Na2LiAu3C6 (R32); LDA; formation energy 0.51 eV per atom
BaPtSn (P213); r²SCAN; formation energy -0.97 eV per atom
CdPbCl6 (R-3); r²SCAN; formation energy -0.97 eV per atom
MoAl₅ (R32, no. 155); rev-vdW-DF2 (remark: doubtful: it includes the strain energy of another functional's geometry); formation energy -0.22 eV per atom